| compound | space group | case | theory | remark | result |
|---|---|---|---|---|---|
| Ni8Ag | I4/mmm | - | EAM (force field) | - | V/N 12 Å³/atom |
| hexagonal tungsten disilicide | P6_222 | -1% uniaxial strain along [0001] | HSE | - | calculated minimum direct band gap 1.149 eV; median of the optical transition energies 3.807 eV |
| TiInTlKCl6 | R3 | - | HSE | - | cell length a 7.836 Å; cell length c 17.48 Å; calculated density 3.316 g/cc; ⟨dNN⟩ 2.669 Å; distance from potassium to the closest atom in its first coordination shell 3.202 Å; largest K–ligand distance in the first coordination shell 3.279 Å |
| C10H7F2N3O | P-1 | at 1 GPa | HSE03 | doubtful | hole eff. mass (directional harmonic avg.) 2.085 m_e |
| ScTiGeN | P-3m1 | - | GGA-PBEsol | - | elastic stiffness coefficient c33 271.4 GPa; elastic stiffness coefficient c44 109.2 GPa; Poisson's ratio from the Hill-averaged bulk and shear moduli 0.253; longitudinal wave speed cL in a polycrystal 6.863 km s⁻¹; aggregate shear-wave velocity VS 3.948 km s⁻¹; Debye temperature from elastic wave velocities 545.6 K |
| SrPdFeSb2 | F222 | - | PET-OMat-S (machine-learned potential) | - | polycrystalline shear modulus in the Voigt-Reuss-Hill approximation 23.54 GPa; Hill-averaged Young's modulus 60.64 GPa; highest zone-center phonon frequency of the computed cell 190.6 cm^-1; Poisson's ratio from the Hill-averaged bulk and shear moduli 0.288; longitudinal wave speed cL in a polycrystal 3.368 km s⁻¹; aggregate shear-wave velocity VS 1.839 km s⁻¹ |
| Ta3TiC2Pb2 | P3m1 | - | PBEsol+DMFT | - | largest local d moment surviving at long times in the paramagnet 0.088 μB; largest unscreened (instantaneous) d-shell local moment 1.578 μB; quasi-particle mass in units of the bare band mass 1.031 |
| Ni2CoFe | I4/mmm | -1.2% biaxial strain in the (001) plane | PBEsol+DMFT | - | largest local d moment surviving at long times in the paramagnet 2.273 μB; largest unscreened (instantaneous) d-shell local moment 2.603 μB |